DFT results

[HSEsol] LiGaSeS (space group I212121), -0.75% biaxial strain in the (001) plane: theoretical minimum direct band gap = 3.710 eV, strain energy per atom = 0.329 meV atom⁻¹, mean in-plane stress (negative in compression) = -0.341 GPa
[HSE06+D3(BJ)] Sn3PtS4Se2Te2 (space group No. 1): theoretical minimum direct band gap = 1.426 eV